Computed values

[LAK + Landauer transport] Cu(111)/Ir(111) interface between fcc Cu and fcc Ir, bottom-to-top order, 16:13 surface-cell match, maximum strain 1.6%, 14° twist between close-packed rows of successive crystals (remark: the same calculation in r2SCAN missed its lab check; an idealized interface): specific resistance = 0.604 fΩ m², mean electron reflection probability (incident from the lower Cu) = 32.4 %, mean electron reflection probability (incident from the upper Ir) = 58.5 %, Landauer conductance per area = 0.7526 ×10¹⁵ S/m²
[r²SCAN + Landauer transport] Σ41 (910)[001] symmetric tilt grain boundary in bcc Ta (remark: this method missed its lab check; a lower structure may exist): specific resistance = 0.396 fΩ m², mean electron reflection probability = 41.3 %, Landauer conductance per area = 1.042 ×10¹⁵ S/m²
[r²SCAN + Landauer transport] Σ55 (756)[11-2] symmetric tilt grain boundary in fcc Rh (remark: this method missed its lab check): specific resistance = 0.295 fΩ m², mean electron reflection probability = 39.7 %, Landauer conductance per area = 1.343 ×10¹⁵ S/m²
[LDA + Landauer transport] two hcp ruthenium(0001) electrodes joined by 45.6 oxygen atoms per square nanometre, stacking from bottom to top, close-packed rows parallel (remark: the same calculation in r2SCAN missed its lab check on sharp joins of pure metals; an idealized interface; its magnetic state is unsure; a lower structure may exist): specific resistance = 3.01 fΩ m², mean electron reflection probability = 83.6 %, Landauer conductance per area = 0.2780 ×10¹⁵ S/m²
[r²SCAN + Landauer transport] fcc Cu(001) / Si-terminated fluorite CoSi2(001) junction, listed bottom to top, 9:4 surface-cell match, strain ≤ 0.5%, close-packed rows parallel (remark: this method missed its lab check on sharp joins of pure metals; an idealized interface; a lower structure may exist): specific resistance = 1.64 fΩ m², mean electron reflection probability (incident from the lower Cu) = 67.2 %, mean electron reflection probability (incident from the upper CoSi2) = 52.3 %, Landauer conductance per area = 0.3642 ×10¹⁵ S/m²
[PBEsol + Landauer transport] bcc Mo(110) / about 7 Å of melt-quenched MoO2 / fcc Rh(111) junction, the lowest in energy of 3 small samples, listed from the bottom up, matched at 14:15 surface cells, strained by up to 1.7%, each crystal's close-packed rows turned from the last one's by 11° (remark: the same calculation in r2SCAN missed its lab check on sharp joins of pure metals; a learned potential made the glass; its magnetic state is unsure): specific resistance = 7.30 fΩ m², mean electron reflection probability (incident from the lower Mo) = 89.7 %, mean electron reflection probability (incident from the upper Rh) = 94.2 %, Landauer conductance per area = 0.1260 ×10¹⁵ S/m²
[r²SCAN + Landauer transport] TiSi(010)/O/TiSi(010) sandwich (FeB-type TiSi, 3.1 O atoms per nm²), stacking from bottom to top, close-packed rows parallel (remark: this method missed its lab check on sharp joins of pure metals; an idealized interface; it has moments that may be an artifact; a lower structure may exist): specific resistance = 2.41 fΩ m², mean electron reflection probability = 37.6 %, Landauer conductance per area = 0.1560 ×10¹⁵ S/m²
[LAK + Landauer transport] the bcc Mo(110) / about 4 Å of melt-quenched MoO2 / bcc Mo(110) junction, the lowest in energy of 3 small samples, listed from the bottom up, close-packed rows parallel (remark: the same calculation in r2SCAN missed its lab check on sharp joins of pure metals; a learned potential made the glass; the film has reacted with the leads): specific resistance = 4.14 fΩ m², mean electron reflection probability = 82.2 %, Landauer conductance per area = 0.1988 ×10¹⁵ S/m²
[LAK + Landauer transport] the MnP-type PtSi(010) / 4 atomic planes of hcp Ru(0001) / MnP-type PtSi(010) junction, listed from the bottom up, matched at 3:16:3 surface cells, strained by up to 3.1%, each crystal's close-packed rows turned from the last one's by 8° then 8° (remark: the same calculation in r2SCAN missed its lab check on sharp joins of pure metals; an idealized interface; a lower structure may exist): specific resistance = 3.66 fΩ m², mean electron reflection probability = 60.6 %, Landauer conductance per area = 0.1656 ×10¹⁵ S/m²
[PBEsol + SOC + Landauer transport] the fcc Ir(111) / C54 TiSi2(001) junction, listed from the bottom up, matched at 3:1 surface cells, strained by up to 0.7%, close-packed rows parallel, with a the shortest axis and c the longest (remark: the same calculation in r2SCAN missed its lab check on sharp joins of pure metals; an idealized interface): specific resistance = 1.49 fΩ m², mean electron reflection probability (incident from the lower Ir) = 79.2 %, mean electron reflection probability (incident from the upper TiSi2) = 32.7 %, Landauer conductance per area = 0.3756 ×10¹⁵ S/m²
[PBEsol + Landauer transport] the Σ9 (5 5 11)/(1 1 13)[1-10] asymmetric tilt grain boundary in fcc Al (remark: the same calculation in r2SCAN missed its lab check; may depend on the cell's size): specific resistance = 0.285 fΩ m², mean electron reflection probability (incident from the (5 5 11) grain) = 29.4 %, mean electron reflection probability (incident from the (1 1 13) grain) = 30.9 %, Landauer conductance per area = 1.059 ×10¹⁵ S/m²
[PBEsol + Landauer transport] Ru(hcp)(0001) / a-Ta2ON, about 10 Å, melt-quenched / Ru(hcp)(0001), 3 small samples computed, value for the lowest in energy, bottom layer written first and top layer last, close-packed atomic rows parallel (remark: the same calculation in r2SCAN missed its lab check on sharp joins of pure metals; a learned potential made the glass): specific resistance = 5.26 fΩ m², mean electron reflection probability = 89.8 %, Landauer conductance per area = 0.1707 ×10¹⁵ S/m²
[PBEsol + Landauer transport] the Σ21 (541)[-111] symmetric tilt grain boundary in CsCl-type RhAl (remark: the same calculation in r2SCAN missed its lab check on pure metals' clean boundaries): specific resistance = 3.63 fΩ m², mean electron reflection probability = 60.8 %, Landauer conductance per area = 0.1676 ×10¹⁵ S/m²
[LAK + Landauer transport] bcc W(110)/melt-quenched TaN/bcc W(110) junction with a TaN thickness of about 5 Å, 3 small samples computed, value for the lowest in energy, bottom layer written first and top layer last, close-packed atomic rows parallel (remark: the same calculation in r2SCAN missed its lab check on sharp joins of pure metals; a learned potential made the glass; the film has reacted with the leads): specific resistance = 4.17 fΩ m², mean electron reflection probability = 74.5 %, Landauer conductance per area = 0.1785 ×10¹⁵ S/m²
[LAK + Landauer transport] asymmetric 61.9° grain boundary (1 -5 5)/(-7 -1 1) (Σ17) in bcc Nb (remark: the same calculation in r2SCAN missed its lab check; may depend on the cell's size): specific resistance = 0.696 fΩ m², mean electron reflection probability (incident from the (1 -5 5) grain) = 56.0 %, mean electron reflection probability (incident from the (-7 -1 1) grain) = 57.3 %, Landauer conductance per area = 0.8134 ×10¹⁵ S/m²
[PBEsol + Landauer transport] C11b MoSi2(110) / 4 atomic planes of hcp Ru(0001) / C11b MoSi2(110) junction, from bottom to top, 1:3:1 cell coincidence, strain no more than 2.4%, close-packed rows aligned (remark: the same calculation in r2SCAN missed its lab check on sharp joins of pure metals; an idealized interface; sensitive to the cell, as the crystal has few channels): specific resistance = 21.3 fΩ m², mean electron reflection probability = 72.3 %, Landauer conductance per area = 0.03403 ×10¹⁵ S/m²